DFT results

formula	space group	theory	remark	result
scheelite GdTaO4	-	r2SCAN	elastically unstable	elastic constant (C11) 241 GPa; elastic constant (C12) 138 GPa; elastic constant (C13) 71.4 GPa; elastic constant (C33) 205 GPa; elastic constant (C44) 32.8 GPa; elastic constant (C66) -9.5 GPa
MnIr3Al2	P4/mmm	r2SCAN	-	elastic constant (C11) 387 GPa; elastic constant (C12) 169 GPa; elastic constant (C13) 166 GPa; elastic constant (C33) 368 GPa; elastic constant (C44) 146 GPa; elastic constant (C66) 144 GPa
YTe3	Cmcm	r2SCAN+rVV10	-	elastic constant (C44) 14.5 GPa; elastic constant (C55) 53.0 GPa; elastic constant (C66) 15.4 GPa
Na3Ga(HPO4)(PO4)(OH)	C2/m	r2SCAN	-	elastic constant (C11) 117 GPa; elastic constant (C12) 40.4 GPa; elastic constant (C13) 49.3 GPa; elastic constant (C22) 129 GPa; elastic constant (C23) 40.9 GPa; elastic constant (C33) 83.8 GPa
ordered Ba0.5Ca0.5RhN	P-4m2	r2SCAN	-	elastic constant (C11) 312 GPa; elastic constant (C12) 50.7 GPa; elastic constant (C13) 56.3 GPa; elastic constant (C33) 117 GPa; elastic constant (C44) 31.6 GPa; elastic constant (C66) 27.2 GPa
BiMnVO5	P-1	r2SCAN+U	-	elastic constant (C44) 30.6 GPa; elastic constant (C55) 38.0 GPa; elastic constant (C66) 41.8 GPa; elastic constant (C14) -7.6 GPa; elastic constant (C15) 22.2 GPa; elastic constant (C16) 0.1 GPa
BaMgAuAl2	Imm2	r2SCAN	-	elastic constant (C44) 34.9 GPa; elastic constant (C55) 35.2 GPa; elastic constant (C66) 24.1 GPa
CH7N7O4	P-1	r2SCAN+rVV10	-	elastic constant (C44) 10.7 GPa; elastic constant (C55) 16.3 GPa; elastic constant (C66) 1.7 GPa; elastic constant (C14) -10.0 GPa; elastic constant (C15) 0.9 GPa; elastic constant (C16) 0.7 GPa